Calculated properties

| Crystal | Symmetry | Case | Functional | Result |
|---|---|---|---|---|
| HfS3 | P21/m | - | LDA | lowest optical phonon at the zone centre (negative if imaginary) 74.46 cm⁻¹ |
| Ta6IrPd | I4/mmm | - | GGA-PBEsol | lowest optical phonon at the zone centre (negative if imaginary) 26.37 cm⁻¹ |
| trigonal Cd4SeTe5Zn2 | P3m1 | -1.5% isotropic strain within the (0001) plane | Stillinger-Weber (force field) | lowest optical phonon at the zone centre (negative if imaginary) 26.56 cm⁻¹ |
| rhombohedral ordered Mg0.4Cd0.6S0.6Se0.4 | R3m | +1.5% isotropic strain within the (0001) plane | HSE | lowest optical phonon at the zone centre (negative if imaginary) 29.88 cm⁻¹ |
| monoclinic BrI2Mg3P | Pm | - | r²SCAN | lowest optical phonon at the zone centre (negative if imaginary) 32.23 cm⁻¹; mean electronic relative permittivity 3.825; long-wavelength refractive index (mean over directions) 1.956 |
| tetragonal ordered GaAs0.25P0.25Sb0.5 | I-4 | - | PET-OMAD-S (machine-learned potential) | lowest optical phonon at the zone centre (negative if imaginary) 67.28 cm⁻¹ |
| Mn2B | I4/mcm | +2% biaxial strain in the (100) plane, other dimensions held | GGA-PBEsol | lowest optical phonon at the zone centre (negative if imaginary) 217.2 cm⁻¹ |
| monoclinic ordered Ac2Se1.5S0.5Te | Cm | - | GGA-PBEsol | lowest optical phonon at the zone centre (negative if imaginary) 38.96 cm⁻¹ |
| TiPSe | Immm | on the lattice of ZrPSe | r²SCAN | lowest optical phonon at the zone centre (negative if imaginary) 113.5 cm⁻¹ |
| monoclinic ordered Na0.5Li1.5BF5 | C2/m | +0.5% isotropic strain within the (001) plane | r²SCAN | lowest optical phonon at the zone centre (negative if imaginary) 48.81 cm⁻¹ |
| trigonal F6GeLiRb | P312 | - | GGA-PBEsol | lowest optical phonon at the zone centre (negative if imaginary) 64.48 cm⁻¹; mean electronic relative permittivity 1.938; long-wavelength refractive index (mean over directions) 1.392; birefringence (extraordinary less ordinary index) -0.005 |
| rhombohedral Cl2CuK | R-3m | -1% isotropic strain within the (0001) plane | r²SCAN | lowest optical phonon at the zone centre (negative if imaginary) 88.33 cm⁻¹; mean electronic relative permittivity 2.263; long-wavelength refractive index (mean over directions) 1.504; birefringence (extraordinary less ordinary index) 0.126 |
| tetragonal Cu2HgS4Ti | I-42m | - | GGA-PBEsol | lowest optical phonon at the zone centre (negative if imaginary) 42.48 cm⁻¹ |
| K2Na2SeTe | P4mm | - | GGA-PBEsol | lowest optical phonon at the zone centre (negative if imaginary) 68.42 cm⁻¹; mean electronic relative permittivity 4.204; long-wavelength refractive index (mean over directions) 2.050 |
| trigonal CHf2Zr2 | P-3m1 | - | GGA-PBEsol | lowest optical phonon at the zone centre (negative if imaginary) 53.53 cm⁻¹ |
| tetragonal Au3RhTa4 | I4/mmm | - | HSE | lowest optical phonon at the zone centre (negative if imaginary) 46.21 cm⁻¹ |